With r2SCAN+rVV10, we obtain for the ligand transfer O* + SOF2 → O-SOF* + F*, which hands F to a top Hf atom (originally bonded to 6 O) on HfO₂(-111) (monoclinic phase, bare surface) (1.31 nm² cell) (remark: not checked against measurements) an energy barrier from the adsorbed state of 0.02 eV, an ETS − E_separated reactants of -1.12 eV, a reverse activation barrier, Ea,rev of 1.61 eV and an overall activation energy, taken as the largest climb from any state to a later one of 0.02 eV.
With RPBE//r2SCAN+rVV10, we obtain for the etch step (*O)3Si(CH3) + CF3(g) → (*O)3Si(CH2•) + CHF3(g) (CF3• taking H) on hydroxylated (101) face of α-cristobalite (SiO₂) bearing 4.9 Q³ silanols per nm² (1.63 nm² cell) (remark: r2SCAN+rVV10 missed its lab check on barriers; a barrierless path may exist; semilocal DFT tends to lower or remove radicals' barriers) an activation energy Ea with respect to the adsorbed reactant state of 0.46 eV, an energy of the transition state with respect to the infinitely separated reactants of 0.62 eV, a backward barrier from the surface-bound products of 0.55 eV and an overall Ea (max. rise from any state to a later one, incl. desorption) of 0.62 eV.
Calculations on the etch step CF4(g) → CF3 (on 3 Ni) + F (on 2 Ni) (CF4 breaking its C-F bond) on pristine Ni(100) surface (0.96 nm² cell) with r2SCAN+rVV10 (remark: not checked against measurements) yield an energy barrier from the adsorbed state of 1.39 eV, an ETS − E_separated reactants of 1.16 eV, a reverse activation barrier, Ea,rev of 2.50 eV and an overall activation energy, taken as the largest climb from any state to a later one of 1.39 eV.
With r2SCAN+rVV10, we obtain for the etch step (*Ge)SiF3 + HF(g) → *GeH + SiF4(g) (HF breaking the last Si-Ge back bond) on hydrogen-terminated germanium (111) with one Ge-H bond per top-layer atom (1.25 nm² cell) (remark: this method missed its lab check on barriers) an activation energy Ea with respect to the adsorbed reactant state of 1.38 eV, an energy of the transition state with respect to the infinitely separated reactants of 1.13 eV and a backward barrier from the surface-bound products of 2.43 eV.
With HSE06-D3(BJ)//r2SCAN+rVV10, we obtain for the etch step (*NH)2(*O)Si(OH) + HCl(g) → (*NH)2SiCl(OH) + *OH (HCl breaking the Si-O back bond) on amorphous Si2N2O with 1.7 NH2, 3.4 OH and 3.4 NH per nm² (at the Si that starts bonded to O at 1.62, O at 1.66, N at 1.70 and N at 1.73 Å, whose 1.66 Å bond breaks, 1.18 nm² cell) (remark: r2SCAN+rVV10 missed its lab check on barriers; a higher saddle may lie on the way; a proton is already shared or passed in the adsorbed state; its edge-sharing tetrahedra may be unusually reactive; one patch of a glass that a learned potential made; one site of one small amorphous model; the saddle covers only a later part of the step; the surface is metastable, as it has a lower form) an activation energy Ea with respect to the adsorbed reactant state of 1.84 eV.
With r2SCAN+rVV10, we obtain for the etch step (*Si)2(*SiBr)SiBr + H2O(g) → (*Si)2SiBr(OH) + *SiHBr (H2O breaking the Si-Si dimer bond) on bromine-passivated Si(100)-2×1 surface with one bromine atom on each dimer atom (1.18 nm² cell) (remark: this method missed its lab check on barriers) an activation energy Ea with respect to the adsorbed reactant state of 1.85 eV and an effective barrier (largest energy rise from an earlier to a later state along the pathway) of 1.85 eV.
Calculations on the reaction Zr(NMe2)4 → Zr(NMe2)3* + NMe2* (dissociative adsorption) on bare anatase TiO2(101) (1.16 nm² cell) with HSE06-D3(BJ)//r2SCAN+rVV10 (remark: r2SCAN+rVV10 missed its lab check on barriers; a higher saddle may lie on the way; crowded by its periodic images; the saddle covers only a later part of the step) yield a reaction barrier with respect to the adsorbed initial state of 0.78 eV, a barrier height measured from the separated reactants of -3.16 eV and an effective barrier (largest climb from any state to a later one along the reaction path) of 0.78 eV.
Calculations on the reaction SiH3(NiPr2) → SiH3* + NiPr2* (dissociative adsorption) on bare W(110) surface (1.13 nm² cell) with RPBE//r2SCAN+rVV10 (remark: r2SCAN+rVV10 missed its lab check on barriers) yield an energy barrier measured from the adsorbed state of 1.32 eV, an ETS − E(separated reactants) of -0.71 eV and a barrier for the reverse reaction of 0.29 eV.
With RPBE//r2SCAN+rVV10, we obtain for the reaction Ga(C2H5)3(g) → Ga(C2H5)2* + C2H5* (dissociative adsorption; Ga(C2H5)2 goes to the P atom and C2H5 to the In atom) at two bonded surface atoms (bare In and bare P) on bare A face of InP(111) reconstructed with 2×2 periodicity (1.80 nm² cell) (remark: r2SCAN+rVV10 missed its lab check on barriers) an energy barrier measured from the adsorbed state of 0.18 eV, an ETS − E(separated reactants) of 0.57 eV, a barrier for the reverse reaction of 0.65 eV and an overall reaction barrier, maximum energy rise from any state to a subsequent state of 0.57 eV.
Calculations on the reaction PH3(g) → PH2* + H* (dissociative adsorption; PH2 goes to the Ga atom and H to the As atom) at two bonded surface atoms (bare Ga and bare As) on −3.0% biaxially strained clean GaAs(110) (1.27 nm² cell) with HSE06-D3(BJ)//r2SCAN+rVV10 (remark: r2SCAN+rVV10 missed its lab check on barriers) yield an energy barrier measured from the adsorbed state of 1.53 eV, an ETS − E(separated reactants) of 0.59 eV and a barrier for the reverse reaction of 1.21 eV.
With r2SCAN+rVV10, we obtain for the reaction CH3* + H* → CH2* + H2(g) (elimination from an adsorbed fragment; the group's H leaves with the other site's H, and its C atom bonds to that site) at two bonded surface atoms (In-CH3 and N-H) on otherwise clean InN(10-10) (1.61 nm² cell) (remark: not checked against measurements; other bonds change too) an Ea of 3.50 eV and a backward barrier from an intermediate of 2.18 eV.
Calculations on the reaction SiH3* → SiH2* + H* (decomposition of an adsorbed fragment; the group's H moves to a surface Ga atom that is two bonds from its site, and its Si atom bonds to a surface P atom that is three or more bonds from its site) at two bonded surface atoms (Ga-SiH3 and P-H) on otherwise clean GaP(110) (1.25 nm² cell) with rev-vdW-DF2//r2SCAN+rVV10 (remark: r2SCAN+rVV10 missed its lab check on barriers) yield an Ea of 0.76 eV and an activation energy of the backward reaction of 0.83 eV.
With HSE06-D3(BJ)//r2SCAN+rVV10, we obtain for the reaction O-H* + AlCl3 → O-AlCl2* + HCl (first ligand exchange) on hydroxylated monoclinic ZrO₂(-111), with 2.3 terminal OH, 2.3 bridging OH and 2.3 H₂O per nm² (1.33 nm² cell) (remark: r2SCAN+rVV10 missed its lab check on barriers; a higher saddle may lie on the way; other bonds change too) a reaction barrier with respect to the adsorbed initial state of 1.25 eV, a barrier height measured from the separated reactants of -2.45 eV, a backward activation energy from the adsorbed product complex of 0.44 eV and an overall Ea (max. rise from any state to a later state, incl. desorption) of 1.48 eV.
Calculations on the ligand transfer F* + SOCl2 → Cl* + SOFCl, which hands Cl to a top Ga atom (originally bonded to 5 F) on GaF3(01-12) at its fivefold site (2.01 nm² cell) with RPBE//r2SCAN+rVV10 (remark: r2SCAN+rVV10 missed its lab check on barriers; the barrier may be largely the molecule's release from another site) yield an energy barrier from the adsorbed state of 0.89 eV, an ETS − E_separated reactants of 0.75 eV and a backward barrier from the adsorbed product state of 0.01 eV.
Calculations on the reaction ZnEt2 → ZnEt* + Et* (dissociative adsorption) on adsorbate-free (10-10) surface of wurtzite-type ZnO (1.34 nm² cell) with RPBE//r2SCAN+rVV10 (remark: r2SCAN+rVV10 missed its lab check on barriers; a lower path may exist) yield an energy barrier measured from the adsorbed state of -0.09 eV, an ETS − E(separated reactants) of -0.27 eV and an overall reaction barrier, maximum energy rise from any state to a subsequent state of 0.06 eV.
With ωB97M-V//r2SCAN+rVV10, we obtain for the etch step CF3I(g) → CF2 (near the surface, with no covalent bond to it) + F (on 1 Si) + I (on 1 C and 1 Si) (CF3I breaking its C-I bond) on bare 4H polytype SiC(11-20) (1.07 nm² cell) (remark: not checked against measurements) an energy barrier from the adsorbed state of 0.43 eV, an ETS − E_separated reactants of -0.43 eV and a reverse activation barrier, Ea,rev of 1.31 eV.
Calculations on the etch step *GaF2 + HF(g) → *GaF2-F + H (on 1 N) (HF splitting its H-F bond) on GaN(0001), with three F for every four top Ga atoms (1.05 nm² cell) with HSE06-D3(BJ)//r2SCAN+rVV10 (remark: not checked against measurements; the polar slab has an unscreened field) yield an energy barrier from the adsorbed state of 1.47 eV and an ETS − E_separated reactants of 0.37 eV.
Calculations on the reaction N-SiI3* + NH3 → N-SiI2(NH2)* + HI (co-reactant's ligand exchange; following N-H* + SiI4 → N-SiI3* + HI; the grafted Si is bonded to one NH of the surface) on β-Si3N4(0001) with 6.0 NH2 and 6.0 NH per nm² (1.50 nm² cell) with HSE06-D3(BJ)//r2SCAN+rVV10 (remark: r2SCAN+rVV10 missed its lab check on barriers) yield an Ea (largest rise from a local minimum to a saddle point) of 0.62 eV, a barrier height measured from the separated reactants of 0.09 eV, a ΔE‡_rev (from an intermediate) of 0.83 eV and an overall Ea (max. rise from any state to a later state, incl. desorption) of 1.01 eV.
With ωB97M-V//r2SCAN+rVV10, we obtain for the ligand transfer F* + SiCl3(CH3) → Cl* + SiFCl2(CH3), which hands Cl to a top Hf atom (originally bonded to 6 F) on (100) HfF₄ surface (1.52 nm² cell) (remark: r2SCAN+rVV10 missed its lab check on barriers) an energy barrier from the adsorbed state of 0.87 eV, an ETS − E_separated reactants of 0.08 eV and a backward barrier from the adsorbed product state of 0.96 eV.
Calculations on the reaction O-InMe2* + H2O2 → O-InMe(OMe)* + H2O (oxidant's insertion; following O-H* + InMe3 → O-InMe2* + CH4; the grafted In is bonded to one O and one OH of the surface) on hydroxylated bixbyite In2O3(111), with 3.4 bridging OH per nm² (1.78 nm² cell) with RPBE//r2SCAN+rVV10 (remark: not checked against measurements; a higher saddle may lie on the way; a lower path may exist; other bonds change too; the barrier may be largely the molecule's release from another site) yield an energy barrier measured from the adsorbed state of 1.32 eV, an ETS − E(separated reactants) of 0.65 eV and an E_rev‡, largest minimum-to-saddle rise of 3.68 eV.
With RPBE//r2SCAN+rVV10, we obtain for the reaction O-H* + O-Zn(OH)* → (O)2Zn* + H2O (condensation; following O-H* + ZnMe2 → O-ZnMe* + CH4 and then O-ZnMe* + H2O → O-Zn(OH)* + CH4; the grafted Zn is bonded to one O and two OH of the surface) on hydroxylated α-Al2O3(0001), with 15.3 bridging OH per nm² (1.37 nm² cell) (remark: not checked against measurements) an Ea of 1.21 eV and a backward activation energy from the adsorbed product complex of 0.11 eV.
Calculations on the reaction CH2CH(CH3)2* → H* + CH2C(CH3)2(g) (β-hydride elimination; the group's β H atom goes to a surface Ge atom that is two bonds from its site) at the two atoms of one dimer (Ge-CH2CH(CH3)2 and Ge-H) on Ge/Si(001)-2×1 with its top layer made of Ge and nothing else adsorbed (2.36 nm² cell) with RPBE//r2SCAN+rVV10 (remark: not checked against measurements; a state with two lone dangling bonds may have a lower, spin-polarized form) yield an Ea of 1.37 eV, a backward activation energy from the adsorbed product complex of 0.43 eV and an overall Ea (max. rise from any state to a later state, incl. desorption) of 1.37 eV.
Calculations on the reaction Br* + H* → HBr(g) (recombinative desorption) at the two atoms of one dimer (Ge-Br and Sn-H) on clean Ge(001)-(2×1) apart from the reaction site (2.56 nm² cell) with r2SCAN+rVV10 (remark: this method missed its lab check on barriers) yield an Ea of 1.41 eV, a backward barrier from the adsorbed products of 0.03 eV and an effective energy barrier including the desorption step (largest climb from any state to any later state) of 1.75 eV.
Calculations on the ligand transfer F* + CCl4 → Cl* + CFCl3, which hands Cl to the added Al atom (originally bonded to 5 F) on (01-12) face of α-AlF₃ after addition of one AlF₃ formula unit (1.92 nm² cell) with r2SCAN+rVV10 (remark: this method missed its lab check on barriers; a higher saddle may lie on the way; the barrier may be largely the molecule's release from another site; the products lie above the transition state) yield an energy barrier from the adsorbed state of 1.31 eV and an ETS − E_separated reactants of 0.58 eV.